Computed values

HSE06 predicts that Mg3Au2Ag (P4/mmm) has a formation energy of -0.5 eV/atom.
PBEsol predicts that Y3Hg2Ga (P4/mmm) has a lowest optical phonon at the zone centre (negative if imaginary) of 50.29 cm⁻¹.
r²SCAN gives Pd4PtAg4 (I4/mmm) a lattice constant a of 8.544 Å, a lattice constant c of 3.913 Å, a density of 12.23 g/cm³, a mean distance to the nearest neighbour of 2.795 Å, a shortest distance from Ag to its first shell of neighbours of 2.796 Å and a longest distance from Ag to its first shell of neighbours of 2.897 Å.
WC predicts that ordered In0.75Ga0.25 (Pm-3m) has a density of states within about 0.2 eV of the Fermi level of 0.492 states/eV per atom and a mean Fermi velocity of 11.17 10⁵ m/s.
PBEsol+DMFT predicts that YMoO3 (Pnma) (ε_[001] = -1.2%, uniaxial) (remark: not the ground state) has a largest lasting moment of a d shell in the paramagnet of 2.639 μB and a largest instantaneous moment of a d shell of 2.838 μB.
HSE06 predicts that ZrPdGe (P-62m) has a volume of 17 Å³/atom.
HSE06 predicts that Ti2MoPd3Ge3 (Amm2) has a formation energy of -0.6 eV/atom.
TASK predicts that ordered Mg2Ta0.5Nb0.5N3 (C2) has a calculated band gap of 1.7 eV.
PET-OMAD-S (machine-learned potential) predicts that Hg7S5Se2 (R3m) has a volume of 26 Å³/atom.
SCAN+rVV10 predicts that half-Heusler ScPtSb ((110) in-plane biaxial strain of -1%) has an energy relative to the unstrained cell of 3.622 meV/atom and a mean in-plane stress, positive in tension of -2.546 GPa.
PBEsol predicts that NbAg4 (I4/m) has an elastic constant C33 of 174.6 GPa, an elastic constant C44 of 56.00 GPa, a highest zone-centre vibration of the computed cell of 186.3 cm⁻¹, a Poisson's ratio (Hill average) of 0.378, a longitudinal speed of sound in a polycrystal of 4.304 km/s and a transverse speed of sound in a polycrystal of 1.903 km/s.
HSE06 predicts that YPt (P63/mmc) has a volume of 23 Å³/atom.